DFT results

formula, space group, system, theory, remark, result
EuH2, Pnma, "(001) surface, 10.4 Å film", hybrid DFT (HSE06), -, net magnetic moment μ 2.3 μB per atom
BaPdZnSb2, Cmme, -, WC, -, density of states N(E) averaged over approximately EF ± 0.4 eV 0.290 states/eV per atom
ScNi2AsO6, R3, -, DFT (PBEsol), -, maximum atom-resolved spin moment 1.415 μ_B
Zr2TiCN2, P3m1, -, MGGAC, -, density of states N(E) averaged over approximately EF ± 0.4 eV 0.304 states/eV per atom
Y6Cu4AgAu, I4/mmm, -, DFT (LDA), -, density of states N(E) averaged over approximately EF ± 0.4 eV 0.746 states/eV per atom
RbAuC2, P4/mmm, "(110) surface plane, 9.5 Å film", DFT (r2SCAN), -, IP 4.7 eV
HfVO4, P2/c, "(010) surface plane, 10.2 Å film", r2SCAN+D3(BJ)-ATM, -, maximum atom-resolved spin moment 0.862 μ_B
La4PoTe3, Pm-3m, -, DFT (r2SCAN), -, density of states N(E) averaged over approximately EF ± 0.4 eV 0.702 states/eV per atom
AgAl5, P3m1, -, SCAN+rVV10, -, density of states N(E) averaged over approximately EF ± 0.4 eV 0.356 states/eV per atom
ScHf3Ir12, P4/mmm, -, r2SCAN+SOC, -, density of states N(E) averaged over approximately EF ± 0.4 eV 0.784 states/eV per atom
IrRh3, I4/mmm, -, rev-vdW-DF2, doubtful: it includes the strain energy of another functional's geometry, enthalpy of formation 0.0 eV per atom
ordered Mg0.5Hg0.5Te, Pmn21, -, WC, -, average electron effective mass 0.07 mₑ
SrIr5Zn7, C2, "Zn-site Cd (next to 5 Ir, 1 Sr and 4 Zn), 1 in 14", hybrid DFT (HSE06), doubtful: it includes the strain energy of another functional's geometry, substitution energy E_sub 0.6 eV
Sc2MnTeO8, Cmmm, "Te-site Se, 1 in 4", DFT (r2SCAN), -, a-axis length 6.469 angstrom; cell length b 6.779 angstrom; unit-cell edge length c 6.066 angstrom; mean distance between the dopant and its 6 nearest neighbours 1.824 angstrom; volume change per atom -1.247 %
Sc3Ir2NiSn3, P-62m, -, HISS, -, bulk elastic modulus 148 GPa
La2SeF2Cl2, R-3m, -, vdW-DF2, without LO-TO splitting, highest phonon wavenumber at q = 0 (without LO–TO splitting) 296 1/cm
chalcopyrite CuBSe2, I-42d, "Cu-site Fe, 1 in 8", r2SCAN+rVV10, -, substitution energy E_sub 0.8 eV
ordered Si0.5Ge0.25Sn0.25, R3m, "neutral Ge vacancy defect (site 1 of 2), 32-atom cell, from the pure elements", vdW-DF3-opt2, doubtful: it includes the strain energy of another functional's geometry, defect formation enthalpy ΔHf 1.3 eV
ordered HfS0.5Te1.5, C2/m, "neutral antisite Hf on the Te sublattice (site 2 of 3), 36-atom cell, from the pure elements", PET-MAD-S 1.6 (machine-learned potential), doubtful: it includes the strain energy of another functional's geometry, defect formation enthalpy ΔHf 4.4 eV
InGa2AlSe4, P3m1, -, TASK, -, calculated widest band gap in the vicinity of the Fermi level 1.694 eV; calculated occupied-unoccupied gap 1.694 eV
Hf2Co2Au, P4/mbm, "(100) surface, 3.5 Å film", DFT (r2SCAN), -, density of states N(E) averaged over approximately EF ± 0.2 eV 0.601 states/eV per atom; maximum atom-resolved spin moment 1.366 μ_B
Ga6P5As, P31m, -, DFT (PBEsol), -, lowest optical phonon frequency at Γ (imaginary shown as negative) 70.18 1/cm
BaMgAu, P-62m, -, DFT (r2SCAN), -, density of states N(E) averaged over approximately EF ± 0.4 eV 0.655 states/eV per atom
wurtzite-derived beryllium silicon nitride, -, "Si-site Ru, 1 in 16", hybrid DFT (HSE06), -, a-axis length 4.991 angstrom; cell length b 5.754 angstrom; unit-cell edge length c 4.665 angstrom; mean distance between the dopant and its 4 nearest neighbours 1.922 angstrom; volume change per atom 1.118 %